crystal	symmetry	case	functional	result
Sr2TiSnO6	Fm-3m	-	DFT (r2SCAN)	volume per atom 12.7 Å³ per atom
Cs4SSe	R-3m	neutral Se-on-S antisite, 24-atom cell	DFT (r2SCAN)	average displacement of first-nearest-neighbor atoms away from the defect site 0.059 Å; greatest distance moved by any host atom 0.064 Å